Relaxed structures from a DFT study of these cases:
- the reaction CuCl(NH3)* + H* (on O) → Cu vacancy holding 1 H + CuCl(NH3)(g) at a top Cu atom (originally bonded to 1 O) on bare Cu2O(111)
- the reaction Cu* + HCl(g) + NH3(g) → Cu vacancy holding 1 H + CuCl(NH3)(g) at a top Cu atom (originally bonded to 1 O) on bare Cu2O(111)
- the vacancy left by removing a top Cu atom (originally bonded to 1 O) and putting 1 H in its place on bare Cu2O(111)
- the etch reaction 1/2 Cu2O(s) + HCl(g) + NH3(g) → CuCl(NH3)(g) + 0.5 H2O(g) of bulk Cu2O (Pn-3m)
- a top Cu atom (originally bonded to 1 O) carrying 1 Cl and 1 NH3 (the surface has 1 H on its O atoms) on bare Cu2O(111)

They can include metastable forms and reference structures, such as a clean host or a free molecule. Learned potentials proposed many of the starting structures, and made any amorphous part.

A slab (ClCu64H4NO32), relaxed in r2SCAN+rVV10 with the first 48 atoms held:
102
Lattice="11.9648 0 0 -5.9824 10.3618 0 0 0 27.5" pbc="T T F"
O 3.5 1.739 6
O 9.482 1.739 6
O 0.509 6.92 6
O 6.491 6.92 6
Cu -1.04 2.603 6.627
Cu 4.942 2.603 6.627
Cu -4.031 7.784 6.627
Cu 1.951 7.784 6.627
Cu 3.378 0.077 6.687
Cu 9.361 0.077 6.687
Cu 2.124 2.662 6.716
Cu 8.107 2.662 6.716
Cu 0.387 5.258 6.687
Cu 6.369 5.258 6.687
Cu -0.867 7.843 6.716
Cu 5.116 7.843 6.716
O 0.505 3.472 7.111
O 6.487 3.472 7.111
O -2.486 8.653 7.111
O 3.496 8.653 7.111
Cu -2.011 4.684 7.224
Cu 3.971 4.684 7.224
Cu -5.002 9.865 7.224
Cu 0.98 9.865 7.224
O -0.15 0.395 8.472
O 5.833 0.395 8.472
O -3.141 5.576 8.472
O 2.841 5.576 8.472
Cu 0.05 3.676 8.914
Cu 6.032 3.676 8.914
Cu -2.941 8.857 8.914
Cu 3.041 8.857 8.914
Cu 1.334 1.229 9.211
Cu 4.325 1.218 9.158
Cu 7.316 1.229 9.211
Cu 10.307 1.218 9.158
Cu -1.658 6.41 9.211
Cu 1.334 6.399 9.158
Cu 4.325 6.41 9.211
Cu 7.316 6.399 9.158
Cu 2.772 3.872 9.252
Cu 8.754 3.872 9.252
Cu -0.219 9.053 9.252
Cu 5.763 9.053 9.252
O 2.842 2.11 9.836
O 8.824 2.11 9.836
O -0.149 7.291 9.836
O 5.833 7.291 9.836
O 5.7 3.881 10.741
O -3.371 9.134 10.72
O -0.22 3.714 10.754
O 2.953 9.012 10.761
Cu -1.728 9.859 11.228
Cu -0.248 1.859 11.444
Cu 5.797 2.124 11.358
Cu -1.677 4.683 11.391
Cu 1.25 4.678 11.426
Cu 4.186 4.74 11.437
Cu 7.234 4.726 11.399
Cu -3.257 7.404 11.397
Cu 1.43 9.83 11.444
Cu -4.975 10.047 11.421
Cu 2.81 7.291 11.496
Cu 4.481 10.009 11.495
Cu -0.13 7.435 11.646
Cu 5.878 7.385 11.638
Cu 2.566 1.994 11.655
Cu 8.856 1.979 11.651
O 5.831 0.336 11.872
O -3.189 5.627 11.961
O 2.704 5.568 12.104
Cu 11.689 0.405 13.361
Cu 4.746 0.534 13.412
O 5.934 7.282 13.446
O 8.696 2.036 13.472
O 2.53 2.181 13.489
O -0.188 7.554 13.465
Cu 0.97 3.115 13.639
Cu 4.398 8.278 13.639
Cu 7.128 2.946 13.69
Cu 4.169 2.952 13.708
Cu 10.19 3.054 13.717
Cu 5.855 5.462 13.672
Cu -0.372 5.742 13.682
Cu 1.464 8.307 13.727
Cu 8.957 0.246 13.758
Cu 8.706 5.568 13.824
Cu -4.478 8.227 13.754
Cu -1.713 8.462 13.903
Cu 2.536 0.456 14.182
O 5.649 3.778 14.263
O -0.409 4.058 14.276
O 2.965 8.96 14.473
O -3.188 9.097 14.69
O 0.567 0.502 15.071
H 0.317 1.317 15.524
Cl 8.694 5.519 15.972
Cu 7.321 7.136 16.061
H 6.282 9.391 16.084
H 5.107 8.255 16.267
N 6.059 8.486 16.548
H 6.034 8.652 17.55

A slab (ClCu64H4NO32, net moment 2 μB), relaxed in r2SCAN+rVV10 with the first 48 atoms held:
102
Lattice="11.9648 0 0 -5.9824 10.3618 0 0 0 27.5" pbc="T T F"
O 3.5 1.739 6
O 9.482 1.739 6
O 0.509 6.92 6
O 6.491 6.92 6
Cu -1.04 2.603 6.627
Cu 4.942 2.603 6.627
Cu -4.031 7.784 6.627
Cu 1.951 7.784 6.627
Cu 3.378 0.077 6.687
Cu 9.361 0.077 6.687
Cu 2.124 2.662 6.716
Cu 8.107 2.662 6.716
Cu 0.387 5.258 6.687
Cu 6.369 5.258 6.687
Cu -0.867 7.843 6.716
Cu 5.116 7.843 6.716
O 0.505 3.472 7.111
O 6.487 3.472 7.111
O -2.486 8.653 7.111
O 3.496 8.653 7.111
Cu -2.011 4.684 7.224
Cu 3.971 4.684 7.224
Cu -5.002 9.865 7.224
Cu 0.98 9.865 7.224
O -0.15 0.395 8.472
O 5.833 0.395 8.472
O -3.141 5.576 8.472
O 2.841 5.576 8.472
Cu 0.05 3.676 8.914
Cu 6.032 3.676 8.914
Cu -2.941 8.857 8.914
Cu 3.041 8.857 8.914
Cu 1.334 1.229 9.211
Cu 4.325 1.218 9.158
Cu 7.316 1.229 9.211
Cu 10.307 1.218 9.158
Cu -1.658 6.41 9.211
Cu 1.334 6.399 9.158
Cu 4.325 6.41 9.211
Cu 7.316 6.399 9.158
Cu 2.772 3.872 9.252
Cu 8.754 3.872 9.252
Cu -0.219 9.053 9.252
Cu 5.763 9.053 9.252
O 2.842 2.11 9.836
O 8.824 2.11 9.836
O -0.149 7.291 9.836
O 5.833 7.291 9.836
O 5.7 3.882 10.742
O -3.367 9.136 10.721
O -0.217 3.716 10.755
O 2.948 9.014 10.763
Cu -1.722 9.86 11.227
Cu -0.246 1.858 11.441
Cu 5.794 2.127 11.365
Cu -1.676 4.685 11.391
Cu 1.247 4.683 11.435
Cu 4.185 4.736 11.444
Cu 7.237 4.728 11.396
Cu -3.259 7.405 11.396
Cu 1.422 9.829 11.444
Cu -4.972 10.044 11.42
Cu 2.81 7.292 11.502
Cu 4.481 10.012 11.489
Cu -0.132 7.436 11.645
Cu 5.872 7.381 11.639
Cu 2.56 1.991 11.653
Cu 8.865 1.992 11.651
O 5.83 0.342 11.886
O -3.187 5.629 11.962
O 2.705 5.569 12.111
Cu 11.69 0.401 13.358
Cu 4.725 0.53 13.413
O 5.924 7.281 13.448
O 8.709 2.048 13.473
O 2.535 2.186 13.489
O -0.191 7.56 13.464
Cu 0.975 3.124 13.629
Cu 4.39 8.281 13.635
Cu 4.176 2.959 13.686
Cu 7.14 2.956 13.68
Cu -1.759 3.063 13.718
Cu 5.847 5.461 13.67
Cu -0.362 5.746 13.682
Cu -4.49 8.237 13.741
Cu 1.461 8.314 13.722
Cu 8.961 0.255 13.753
Cu 8.71 5.578 13.824
Cu -1.721 8.46 13.903
Cu 2.519 0.463 14.185
O 5.655 3.775 14.26
O -0.395 4.066 14.288
O 2.96 8.97 14.47
O -3.198 9.101 14.684
O 0.572 0.515 15.07
H 0.323 1.335 15.514
Cl 8.702 5.538 15.971
Cu 7.322 7.15 16.057
H 6.281 9.403 16.083
H 5.105 8.267 16.261
N 6.057 8.497 16.545
H 6.03 8.661 17.547

A slab (ClCu64H4NO32), relaxed in r2SCAN+rVV10 with the first 48 atoms held:
102
Lattice="11.9648 0 0 -5.9824 10.3618 0 0 0 27.5" pbc="T T F"
O 3.5 1.739 6
O 9.482 1.739 6
O 0.509 6.92 6
O 6.491 6.92 6
Cu -1.04 2.603 6.627
Cu 4.942 2.603 6.627
Cu -4.031 7.784 6.627
Cu 1.951 7.784 6.627
Cu 3.378 0.077 6.687
Cu 9.361 0.077 6.687
Cu 2.124 2.662 6.716
Cu 8.107 2.662 6.716
Cu 0.387 5.258 6.687
Cu 6.369 5.258 6.687
Cu -0.867 7.843 6.716
Cu 5.116 7.843 6.716
O 0.505 3.472 7.111
O 6.487 3.472 7.111
O -2.486 8.653 7.111
O 3.496 8.653 7.111
Cu -2.011 4.684 7.224
Cu 3.971 4.684 7.224
Cu -5.002 9.865 7.224
Cu 0.98 9.865 7.224
O -0.15 0.395 8.472
O 5.833 0.395 8.472
O -3.141 5.576 8.472
O 2.841 5.576 8.472
Cu 0.05 3.676 8.914
Cu 6.032 3.676 8.914
Cu -2.941 8.857 8.914
Cu 3.041 8.857 8.914
Cu 1.334 1.229 9.211
Cu 4.325 1.218 9.158
Cu 7.316 1.229 9.211
Cu 10.307 1.218 9.158
Cu -1.658 6.41 9.211
Cu 1.334 6.399 9.158
Cu 4.325 6.41 9.211
Cu 7.316 6.399 9.158
Cu 2.772 3.872 9.252
Cu 8.754 3.872 9.252
Cu -0.219 9.053 9.252
Cu 5.763 9.053 9.252
O 2.842 2.11 9.836
O 8.824 2.11 9.836
O -0.149 7.291 9.836
O 5.833 7.291 9.836
O 5.672 3.924 10.725
O -3.387 9.016 10.724
O -0.18 3.59 10.761
O 2.878 9.001 10.768
Cu -1.828 9.88 11.256
Cu 1.326 9.876 11.301
Cu 5.701 2.175 11.37
Cu -1.649 4.546 11.39
Cu 1.261 4.598 11.424
Cu 7.231 4.7 11.379
Cu 4.153 4.751 11.435
Cu -3.243 7.28 11.39
Cu 4.486 9.943 11.369
Cu -4.951 9.971 11.417
Cu -0.186 1.758 11.49
Cu 2.804 7.273 11.494
Cu 2.718 1.828 11.64
Cu 8.734 1.906 11.641
Cu -0.232 7.026 11.645
Cu 5.747 7.518 11.637
O 5.725 0.378 11.803
O -3.158 5.502 11.957
O 2.668 5.555 12.117
Cu 11.686 0.25 13.329
O 8.475 1.864 13.45
O 5.712 7.425 13.447
Cu -0.36 9.674 13.369
O 2.857 1.707 13.464
O -0.266 6.692 13.453
Cu 4.266 2.865 13.621
Cu 1.165 2.383 13.726
Cu 10.181 2.504 13.74
Cu 7.036 2.974 13.659
Cu -0.324 4.885 13.73
Cu 5.74 5.613 13.672
Cu 8.278 0.08 13.812
Cu 8.744 5.263 13.808
Cu 1.139 7.804 13.843
Cu -4.561 8.062 13.828
Cu 4.104 8.335 13.771
Cu -2.972 10.287 13.866
Cu -1.679 7.734 13.964
O 5.6 3.912 14.201
O -0.274 3.214 14.388
O 2.479 8.787 14.472
O -3.054 8.661 14.623
O 5.284 9.744 14.97
H 4.72 10.315 15.507
Cu 7.226 6.345 15.801
Cl 8.849 4.948 15.929
H 5.731 8.362 16.008
H 4.975 7.025 16.607
N 5.877 7.491 16.558
H 6.117 7.766 17.506

A slab (ClCu64H4NO32, net moment 2 μB), relaxed in r2SCAN+rVV10 with the first 48 atoms held:
102
Lattice="11.9648 0 0 -5.9824 10.3618 0 0 0 27.5" pbc="T T F"
O 3.5 1.739 6
O 9.482 1.739 6
O 0.509 6.92 6
O 6.491 6.92 6
Cu -1.04 2.603 6.627
Cu 4.942 2.603 6.627
Cu -4.031 7.784 6.627
Cu 1.951 7.784 6.627
Cu 3.378 0.077 6.687
Cu 9.361 0.077 6.687
Cu 2.124 2.662 6.716
Cu 8.107 2.662 6.716
Cu 0.387 5.258 6.687
Cu 6.369 5.258 6.687
Cu -0.867 7.843 6.716
Cu 5.116 7.843 6.716
O 0.505 3.472 7.111
O 6.487 3.472 7.111
O -2.486 8.653 7.111
O 3.496 8.653 7.111
Cu -2.011 4.684 7.224
Cu 3.971 4.684 7.224
Cu -5.002 9.865 7.224
Cu 0.98 9.865 7.224
O -0.15 0.395 8.472
O 5.833 0.395 8.472
O -3.141 5.576 8.472
O 2.841 5.576 8.472
Cu 0.05 3.676 8.914
Cu 6.032 3.676 8.914
Cu -2.941 8.857 8.914
Cu 3.041 8.857 8.914
Cu 1.334 1.229 9.211
Cu 4.325 1.218 9.158
Cu 7.316 1.229 9.211
Cu 10.307 1.218 9.158
Cu -1.658 6.41 9.211
Cu 1.334 6.399 9.158
Cu 4.325 6.41 9.211
Cu 7.316 6.399 9.158
Cu 2.772 3.872 9.252
Cu 8.754 3.872 9.252
Cu -0.219 9.053 9.252
Cu 5.763 9.053 9.252
O 2.842 2.11 9.836
O 8.824 2.11 9.836
O -0.149 7.291 9.836
O 5.833 7.291 9.836
O 5.661 3.933 10.722
O -3.387 9.012 10.724
O -0.166 3.605 10.764
O 2.88 8.999 10.777
Cu -1.831 9.885 11.25
Cu 1.326 9.885 11.294
Cu 4.489 9.967 11.347
Cu 5.7 2.18 11.354
Cu -1.646 4.547 11.391
Cu 7.225 4.701 11.37
Cu -3.246 7.273 11.381
Cu -4.946 9.972 11.42
Cu -0.183 1.78 11.505
Cu 1.271 4.611 11.453
Cu 4.147 4.756 11.454
Cu 2.808 7.283 11.525
Cu 2.685 1.856 11.642
Cu 8.81 1.872 11.642
Cu -0.247 7.007 11.64
Cu 5.735 7.516 11.635
O 5.723 0.387 11.797
O -3.164 5.495 11.953
O 2.676 5.572 12.159
Cu 11.687 0.255 13.333
Cu -0.374 9.669 13.35
O 5.665 7.393 13.444
O 2.843 1.732 13.465
O 8.532 1.839 13.451
O -0.316 6.689 13.451
Cu 4.279 2.859 13.59
Cu 7.092 2.955 13.616
Cu 1.148 2.399 13.741
Cu 5.74 5.58 13.664
Cu 8.255 0.063 13.802
Cu 10.239 2.481 13.753
Cu -0.336 4.886 13.766
Cu 8.708 5.258 13.802
Cu -4.608 8.049 13.805
Cu 4.054 8.302 13.782
Cu -3.032 10.299 13.823
Cu -1.729 7.743 13.941
Cu 1.083 7.794 13.865
O 5.644 3.867 14.168
O -0.26 3.229 14.465
O 2.43 8.772 14.49
O -3.107 8.675 14.589
O 5.153 9.671 14.908
H 4.534 10.212 15.416
Cu 7.213 6.331 15.78
Cl 8.826 4.924 15.92
H 5.691 8.327 16.008
N 5.874 7.474 16.569
H 4.984 6.993 16.665
H 6.149 7.774 17.5

A slab (ClCu64H4NO32), relaxed in r2SCAN+rVV10 with the first 48 atoms held:
102
Lattice="11.9648 0 0 -5.9824 10.3618 0 0 0 27.5" pbc="T T F"
O 3.5 1.739 6
O 9.482 1.739 6
O 0.509 6.92 6
O 6.491 6.92 6
Cu -1.04 2.603 6.627
Cu 4.942 2.603 6.627
Cu -4.031 7.784 6.627
Cu 1.951 7.784 6.627
Cu 3.378 0.077 6.687
Cu 9.361 0.077 6.687
Cu 2.124 2.662 6.716
Cu 8.107 2.662 6.716
Cu 0.387 5.258 6.687
Cu 6.369 5.258 6.687
Cu -0.867 7.843 6.716
Cu 5.116 7.843 6.716
O 0.505 3.472 7.111
O 6.487 3.472 7.111
O -2.486 8.653 7.111
O 3.496 8.653 7.111
Cu -2.011 4.684 7.224
Cu 3.971 4.684 7.224
Cu -5.002 9.865 7.224
Cu 0.98 9.865 7.224
O -0.15 0.395 8.472
O 5.833 0.395 8.472
O -3.141 5.576 8.472
O 2.841 5.576 8.472
Cu 0.05 3.676 8.914
Cu 6.032 3.676 8.914
Cu -2.941 8.857 8.914
Cu 3.041 8.857 8.914
Cu 1.334 1.229 9.211
Cu 4.325 1.218 9.158
Cu 7.316 1.229 9.211
Cu 10.307 1.218 9.158
Cu -1.658 6.41 9.211
Cu 1.334 6.399 9.158
Cu 4.325 6.41 9.211
Cu 7.316 6.399 9.158
Cu 2.772 3.872 9.252
Cu 8.754 3.872 9.252
Cu -0.219 9.053 9.252
Cu 5.763 9.053 9.252
O 2.842 2.11 9.836
O 8.824 2.11 9.836
O -0.149 7.291 9.836
O 5.833 7.291 9.836
O 5.681 3.848 10.738
O -3.395 9.069 10.719
O -0.125 3.662 10.761
O 2.867 9.052 10.757
Cu -3.175 7.288 11.224
Cu 7.246 4.661 11.344
Cu 5.718 2.096 11.391
Cu -1.585 4.597 11.437
Cu 4.19 4.75 11.434
Cu 2.752 7.311 11.449
Cu -1.834 9.839 11.381
Cu 1.312 9.857 11.376
Cu -4.975 10.018 11.419
Cu -0.193 1.846 11.5
Cu 1.294 4.67 11.465
Cu 4.449 10.028 11.452
Cu 2.73 1.893 11.639
Cu 8.948 2.078 11.645
Cu -0.322 7.136 11.638
Cu 5.724 7.57 11.653
O -3.146 5.503 11.87
O 5.718 0.313 11.951
O 2.73 5.603 12.113
Cu 11.721 0.408 13.366
Cu 8.06 6.363 13.378
O 2.901 1.862 13.458
O 8.819 2.183 13.462
O -0.497 7.091 13.455
O 5.489 7.441 13.476
Cu 8.672 0.358 13.612
Cu 4.406 2.894 13.619
Cu 7.236 3.076 13.649
Cu 5.679 5.633 13.639
Cu 1.276 2.685 13.702
Cu -1.462 2.845 13.731
Cu -0.258 5.288 13.701
Cu 0.996 8.133 13.687
Cu 3.922 8.342 13.692
Cu 5.681 0.328 13.814
Cu 2.803 0.082 13.868
Cu -2.035 7.969 13.931
O 5.758 3.936 14.186
Cu 6.995 8.275 14.172
O 2.401 9.067 14.332
O -0.031 3.662 14.435
O -3.356 8.872 14.738
O 5.883 9.892 15.062
H -5.391 10.304 15.598
Cu 7.852 0.043 15.994
Cl 5.718 0.336 15.955
H 4.392 10.237 16.11
N 9.629 0.207 16.75
H 9.847 1.176 16.966
H 3.745 10.051 17.618

A slab (ClCu64H4NO32, net moment 2 μB), relaxed in r2SCAN+rVV10 with the first 48 atoms held:
102
Lattice="11.9648 0 0 -5.9824 10.3618 0 0 0 27.5" pbc="T T F"
O 3.5 1.739 6
O 9.482 1.739 6
O 0.509 6.92 6
O 6.491 6.92 6
Cu -1.04 2.603 6.627
Cu 4.942 2.603 6.627
Cu -4.031 7.784 6.627
Cu 1.951 7.784 6.627
Cu 3.378 0.077 6.687
Cu 9.361 0.077 6.687
Cu 2.124 2.662 6.716
Cu 8.107 2.662 6.716
Cu 0.387 5.258 6.687
Cu 6.369 5.258 6.687
Cu -0.867 7.843 6.716
Cu 5.116 7.843 6.716
O 0.505 3.472 7.111
O 6.487 3.472 7.111
O -2.486 8.653 7.111
O 3.496 8.653 7.111
Cu -2.011 4.684 7.224
Cu 3.971 4.684 7.224
Cu -5.002 9.865 7.224
Cu 0.98 9.865 7.224
O -0.15 0.395 8.472
O 5.833 0.395 8.472
O -3.141 5.576 8.472
O 2.841 5.576 8.472
Cu 0.05 3.676 8.914
Cu 6.032 3.676 8.914
Cu -2.941 8.857 8.914
Cu 3.041 8.857 8.914
Cu 1.334 1.229 9.211
Cu 4.325 1.218 9.158
Cu 7.316 1.229 9.211
Cu 10.307 1.218 9.158
Cu -1.658 6.41 9.211
Cu 1.334 6.399 9.158
Cu 4.325 6.41 9.211
Cu 7.316 6.399 9.158
Cu 2.772 3.872 9.252
Cu 8.754 3.872 9.252
Cu -0.219 9.053 9.252
Cu 5.763 9.053 9.252
O 2.842 2.11 9.836
O 8.824 2.11 9.836
O -0.149 7.291 9.836
O 5.833 7.291 9.836
O 5.682 3.85 10.741
O -3.393 9.073 10.722
O -0.127 3.655 10.762
O 2.876 9.047 10.759
Cu -3.18 7.29 11.22
Cu 5.725 2.1 11.397
Cu -1.585 4.592 11.443
Cu 4.189 4.742 11.446
Cu 7.251 4.654 11.351
Cu 2.754 7.302 11.443
Cu -1.829 9.845 11.376
Cu 1.322 9.858 11.371
Cu -4.978 10.021 11.412
Cu -0.198 1.834 11.498
Cu 1.289 4.66 11.475
Cu 4.456 10.033 11.45
Cu 2.751 1.914 11.641
Cu 8.944 2.089 11.646
Cu -0.322 7.132 11.637
Cu 5.732 7.535 11.658
O 5.726 0.313 11.947
O -3.143 5.507 11.872
O 2.725 5.597 12.117
Cu 11.727 0.4 13.364
Cu 8.059 6.364 13.381
O 2.92 1.865 13.46
O 8.832 2.179 13.466
O -0.501 7.09 13.455
O 5.496 7.428 13.484
Cu 8.697 0.351 13.6
Cu 4.43 2.891 13.632
Cu 1.3 2.698 13.703
Cu -1.451 2.848 13.732
Cu 7.248 3.07 13.656
Cu -0.25 5.287 13.685
Cu 5.691 5.622 13.66
Cu 0.989 8.135 13.686
Cu 3.913 8.308 13.691
Cu 5.699 0.338 13.809
Cu 2.818 0.085 13.866
Cu -2.045 7.958 13.931
O 5.778 3.929 14.218
Cu 6.993 8.272 14.189
O 2.403 9.062 14.32
O -0.017 3.667 14.429
O -3.352 8.877 14.739
O 5.914 9.872 15.056
H -5.36 10.289 15.588
Cu 7.87 0.028 15.987
Cl 5.735 0.324 15.95
H 4.408 10.218 16.104
N 9.647 0.192 16.742
H 9.868 1.162 16.953
H 3.763 10.04 17.613

A slab (ClCu64H4NO32), relaxed in r2SCAN+rVV10 with the first 48 atoms held:
102
Lattice="11.9648 0 0 -5.9824 10.3618 0 0 0 27.5" pbc="T T F"
O 3.5 1.739 6
O 9.482 1.739 6
O 0.509 6.92 6
O 6.491 6.92 6
Cu -1.04 2.603 6.627
Cu 4.942 2.603 6.627
Cu -4.031 7.784 6.627
Cu 1.951 7.784 6.627
Cu 3.378 0.077 6.687
Cu 9.361 0.077 6.687
Cu 2.124 2.662 6.716
Cu 8.107 2.662 6.716
Cu 0.387 5.258 6.687
Cu 6.369 5.258 6.687
Cu -0.867 7.843 6.716
Cu 5.116 7.843 6.716
O 0.505 3.472 7.111
O 6.487 3.472 7.111
O -2.486 8.653 7.111
O 3.496 8.653 7.111
Cu -2.011 4.684 7.224
Cu 3.971 4.684 7.224
Cu -5.002 9.865 7.224
Cu 0.98 9.865 7.224
O -0.15 0.395 8.472
O 5.833 0.395 8.472
O -3.141 5.576 8.472
O 2.841 5.576 8.472
Cu 0.05 3.676 8.914
Cu 6.032 3.676 8.914
Cu -2.941 8.857 8.914
Cu 3.041 8.857 8.914
Cu 1.334 1.229 9.211
Cu 4.325 1.218 9.158
Cu 7.316 1.229 9.211
Cu 10.307 1.218 9.158
Cu -1.658 6.41 9.211
Cu 1.334 6.399 9.158
Cu 4.325 6.41 9.211
Cu 7.316 6.399 9.158
Cu 2.772 3.872 9.252
Cu 8.754 3.872 9.252
Cu -0.219 9.053 9.252
Cu 5.763 9.053 9.252
O 2.842 2.11 9.836
O 8.824 2.11 9.836
O -0.149 7.291 9.836
O 5.833 7.291 9.836
O 5.663 3.944 10.719
O -3.39 9.011 10.721
O -0.183 3.585 10.759
O 2.889 9.011 10.778
Cu -1.832 9.89 11.241
Cu 1.334 9.888 11.298
Cu 4.49 10.001 11.338
Cu 5.706 2.19 11.352
Cu -1.646 4.554 11.379
Cu 1.25 4.593 11.438
Cu 7.229 4.705 11.378
Cu 4.133 4.762 11.436
Cu -3.25 7.271 11.375
Cu -4.954 9.955 11.445
Cu -0.181 1.766 11.511
Cu 2.77 7.285 11.508
Cu 2.726 1.892 11.649
Cu 8.786 1.874 11.641
Cu -0.242 7.026 11.647
Cu 5.611 7.488 11.628
O 5.727 0.391 11.782
O -3.156 5.498 11.958
O 2.642 5.566 12.124
Cu -0.404 9.681 13.343
Cu 11.671 0.257 13.36
O 8.514 1.848 13.449
O 5.482 7.462 13.439
O 2.89 1.755 13.474
O -0.331 6.706 13.46
Cu 7.149 8.306 13.544
Cu 4.318 2.897 13.589
Cu 7.1 3.003 13.604
Cu 5.623 5.658 13.628
Cu 1.181 2.404 13.726
Cu 10.226 2.483 13.744
Cu -0.34 4.891 13.742
Cu 8.841 5.178 13.801
Cu -3.022 10.303 13.752
Cu 8.189 0.101 13.879
Cu -1.788 7.737 13.887
Cu 1.025 7.83 13.956
Cu 3.903 8.309 13.951
O 5.666 3.948 14.127
O -0.25 3.223 14.417
O -3.239 8.648 14.47
O 2.303 8.846 14.647
O 5.149 9.713 14.953
Cu -3.811 6.988 15.45
H 4.617 10.289 15.518
Cl 8.808 4.935 15.936
H 6.127 8.494 16.09
N 6.66 7.773 16.599
H 6.002 7.059 16.891
H 7.022 8.204 17.443

A slab (ClCu64H4NO32, net moment 2 μB), relaxed in r2SCAN+rVV10 with the first 48 atoms held:
102
Lattice="11.9648 0 0 -5.9824 10.3618 0 0 0 27.5" pbc="T T F"
O 3.5 1.739 6
O 9.482 1.739 6
O 0.509 6.92 6
O 6.491 6.92 6
Cu -1.04 2.603 6.627
Cu 4.942 2.603 6.627
Cu -4.031 7.784 6.627
Cu 1.951 7.784 6.627
Cu 3.378 0.077 6.687
Cu 9.361 0.077 6.687
Cu 2.124 2.662 6.716
Cu 8.107 2.662 6.716
Cu 0.387 5.258 6.687
Cu 6.369 5.258 6.687
Cu -0.867 7.843 6.716
Cu 5.116 7.843 6.716
O 0.505 3.472 7.111
O 6.487 3.472 7.111
O -2.486 8.653 7.111
O 3.496 8.653 7.111
Cu -2.011 4.684 7.224
Cu 3.971 4.684 7.224
Cu -5.002 9.865 7.224
Cu 0.98 9.865 7.224
O -0.15 0.395 8.472
O 5.833 0.395 8.472
O -3.141 5.576 8.472
O 2.841 5.576 8.472
Cu 0.05 3.676 8.914
Cu 6.032 3.676 8.914
Cu -2.941 8.857 8.914
Cu 3.041 8.857 8.914
Cu 1.334 1.229 9.211
Cu 4.325 1.218 9.158
Cu 7.316 1.229 9.211
Cu 10.307 1.218 9.158
Cu -1.658 6.41 9.211
Cu 1.334 6.399 9.158
Cu 4.325 6.41 9.211
Cu 7.316 6.399 9.158
Cu 2.772 3.872 9.252
Cu 8.754 3.872 9.252
Cu -0.219 9.053 9.252
Cu 5.763 9.053 9.252
O 2.842 2.11 9.836
O 8.824 2.11 9.836
O -0.149 7.291 9.836
O 5.833 7.291 9.836
O 5.663 3.949 10.718
O -3.386 9.012 10.723
O -0.17 3.599 10.763
O 2.884 9.005 10.781
Cu -1.829 9.89 11.244
Cu 5.707 2.195 11.346
Cu 1.332 9.891 11.298
Cu 4.486 9.995 11.332
Cu -1.643 4.556 11.381
Cu 1.261 4.61 11.449
Cu 7.23 4.712 11.372
Cu 4.142 4.773 11.447
Cu -3.248 7.272 11.378
Cu -4.95 9.957 11.441
Cu -0.181 1.777 11.508
Cu 2.774 7.287 11.52
Cu 2.712 1.881 11.646
Cu 8.813 1.863 11.642
Cu -0.235 7.021 11.645
Cu 5.636 7.515 11.629
O 5.727 0.398 11.784
O -3.156 5.499 11.96
O 2.659 5.575 12.152
Cu 11.669 0.261 13.349
Cu -0.389 9.687 13.343
O 5.528 7.449 13.443
O 2.874 1.757 13.471
O 8.531 1.839 13.452
O -0.327 6.708 13.458
Cu -4.773 8.311 13.536
Cu 4.305 2.893 13.57
Cu 7.112 2.989 13.583
Cu 5.651 5.638 13.588
Cu 1.168 2.407 13.732
Cu 10.236 2.489 13.752
Cu -0.342 4.897 13.768
Cu 8.838 5.175 13.802
Cu -3.012 10.307 13.754
Cu 8.201 0.085 13.86
Cu -1.773 7.748 13.901
Cu 1.039 7.824 13.939
Cu 3.95 8.318 13.921
O 5.67 3.93 14.092
O -0.249 3.23 14.444
O -3.216 8.661 14.501
O 2.34 8.823 14.623
O 5.122 9.689 14.931
Cu -3.779 6.993 15.455
H 4.56 10.249 15.482
Cl 8.78 4.923 15.936
H 6.143 8.486 16.097
N 6.686 7.778 16.609
H 6.037 7.061 16.915
H 7.048 8.224 17.446
